Computed values

| Crystal | Theory | Interatomic distance from germanium to the carbon atom of the leaving ligand in the reactant [angstrom] | sum of Wiberg-Mayer bond orders to the leaving ligand | Relaxed force constant (1/compliance constant) of the scissile bond [N/m] | net charge on the dissociating ligand in the undissociated reactant from Bader analysis [e] | Electronic dissociation energy to unrelaxed fragments [kJ/mol] |
|---|---|---|---|---|---|---|
| the gas-phase reaction GeH3Me → GeH3 + Me | PBE0-D3(BJ) | 1.946 | 0.96 | 263 | -0.35 | 372 |
| gas-phase reaction GeMe3(CH2Ph) → GeMe3 + CH2Ph | PBE0-D3(BJ) | 1.976 | 0.84 | 230 | -0.41 | 341 |